1. SrGe2F6 (C2/c): r²SCAN nearest neighbours (Ge–F) 1.85 Å, nearest neighbours (Sr–F) 2.47 Å